PF<sub>3</sub> (Ama2, No. 40), +1.5% biaxial strain in the (100) plane, other dimensions held; PBEsol+D3; electron effective mass m*: 1.72 mₑ
AsOF (P21); SevenNet-0+D3(BJ) (machine-learned potential); V/N: 17 Å³/atom
Sc2Fe4SiGeC2 (Amm2); AM05 (remark: doubtful: the average over energy may be far from the value at the Fermi level itself, and can even change the other way); near-Fermi-level density of states (DOS, window half-width ≈ 0.2 eV): 0.920 states/eV per atom
SrNiRuSn<sub>2</sub> (P4/nmm, No. 129); DFT (PBEsol); V/N: 21 Å³/atom